Calculated properties

| crystal | symmetry | system | method | D(E) averaged from about 0.2 eV below to about 0.2 eV above EF [states/eV per atom] | average vF [10⁵ m/s] |
|---|---|---|---|---|---|
| TaSiCSn | Pmm2 | at 10 GPa | GGA-PBE | 0.486 | 4.199 |